Calculations on LaNi<sub>2</sub>C<sub>4</sub> (space group I4<sub>1</sub>/amd) (cell parameters taken from LaNi<sub>2</sub>O<sub>4</sub>) with PBEsol+DMFT yield a largest persistent d-electron local moment in the paramagnet of 0.000 μB, a highest instantaneous on-site magnetic moment of the d electrons of 0.986 μB and a m*/m<sub>band</sub> of 1.032. With DFT (PBEsol), we obtain for Mg2InVO6 (space group R3) a volume per atom of 10.6 A^3/atom. With hybrid DFT (HSE06), we obtain for LaSnO (space group P4/nmm) a computed electronic band gap of 0.00 eV. With DFT (PBEsol), we obtain for PuGa (space group R-3m) (remark: not the ground state; without LO-TO splitting) a highest phonon wavenumber at q = 0 (without LO–TO splitting) of 179 cm^-1. With SCAN+rVV10, we obtain for La4Sn3 (space group R-3) (remark: doubtful: it includes the strain energy of another functional's geometry) a formation energy from the elements of -0.89 eV atom⁻¹. With HSE06+BSE, we obtain for carbon diselenide (space group Pnma) a binding energy E<sub>b</sub> of the lowest-energy direct exciton of 2.225 eV. With DFT (r2SCAN), we obtain for In<sub>2</sub>GeS (space group Cm) a DOS near E<sub>F</sub> (about ±0.4 eV) of 0.176 states/eV per atom and a ΔE relative to the I-42d configuration of 77.95 meV per atom. Calculations on Li<sub>2</sub>RhGa (space group F-43m) (-1.2% biaxial strain parallel to (001)) with N12 yield a wavenumber of the lowest-lying optical phonon at the Brillouin zone centre (negative if imaginary) of 198.7 cm^-1. Calculations on ordered Mg<sub>0.25</sub>Cd<sub>0.75</sub>Se<sub>0.5</sub>Te<sub>0.5</sub> (space group Cmm2) with DFT (r2SCAN) yield an average electron effective mass of 0.13 mₑ. With DFT (PBEsol), we obtain for TiMnCo2 (space group P4/mmm) a volume per atom of 11.9 A^3/atom. Calculations on NbMoCu<sub>2</sub>Al<sub>4</sub> (space group C2) with hybrid DFT (HSE06) yield a formation energy from the elements of -0.19 eV atom⁻¹. With DFT (PBEsol), we obtain for monoclinic fergusonite lutetium niobate (+1.5% biaxial strain parallel to (001)) a volume per atom of 11.8 A^3/atom. With DFT (PBEsol), we obtain for WNi<sub>5</sub>PtCu<sub>5</sub> (space group Cm) a DOS near E<sub>F</sub> (about ±0.4 eV) of 0.615 states/eV per atom. With hybrid DFT (HSE06), we obtain for MgCd2Zn3Te6 (space group Pmm2) a computed electronic band gap of 1.96 eV. Calculations on CaCoNi<sub>3</sub>O<sub>8</sub> (space group R-3m) with CHGNet 0.3.0 (machine-learned potential) yield a volume per atom of 11.7 A^3/atom. With DFT (r2SCAN), we obtain for RuCo<sub>2</sub>NiAl<sub>2</sub> (space group P3m1) (at 5 GPa) a change in cell volume of -2.371 %. Calculations on MnCo<sub>2</sub>Pt<sub>8</sub> (space group C2/m) (-2% biaxial strain parallel to (100)) with DFT (PBEsol) yield a volume per atom of 13.9 A^3/atom. Calculations on arsenic dioxide (space group Pmna) (at 1.5 GPa) with r2SCAN+D3(BJ) yield a DOS near E<sub>F</sub> (about ±0.4 eV) of 0.021 states/eV per atom. Calculations on ordered Al<sub>0.625</sub>Ga<sub>0.375</sub>N (space group C222) (under uniaxial strain of +1.5% in the [100] direction) with hybrid DFT (HSE06) yield a lattice parameter along the a axis of 5.887 Å, a cell parameter along the b axis of 8.156 Å, a c of 5.813 Å, a ρ<sub>calc</sub> of 5.427 g cm⁻³, an average nearest-neighbor distance of 2.018 Å and a minimum first-shell distance around Ga of 2.064 Å. With hybrid DFT (HSE06), we obtain for Mg<sub>5</sub>ZnSe<sub>3</sub>Te<sub>3</sub> (space group P3m1) (-0.75% biaxial strain parallel to (11-20)) a volume per atom of 28.9 A^3/atom. Calculations on SrLa<sub>2</sub>RuO<sub>6</sub> (space group R-3) with DFT (r2SCAN) yield a maximum spin magnetic moment on a single atom of 1.568 μB. Calculations on Cd<sub>2</sub>ZnGe<sub>2</sub>O<sub>7</sub> (space group P-42<sub>1</sub>m) with DFT (r2SCAN) yield a volume per atom of 13.4 A^3/atom. Calculations on CoIrNiSi<sub>6</sub> (space group P3m1) with DFT (r2SCAN) yield a volume per atom of 13.5 A^3/atom. With SevenNet-0 (machine-learned potential), we obtain for Mg<sub>4</sub>Mn<sub>3</sub>S<sub>6</sub>Se (space group R3m) a bulk modulus B<sub>0</sub> of 52 GPa.